When rhombohedral Ba2Pt6SiB in #166 is calculated with r2SCAN meta-GGA, the V_zz(B) is 0.37 ×10²¹ V/m² and the B quadrupolar coupling constant C_Q (absolute value) is 0.363 MHz.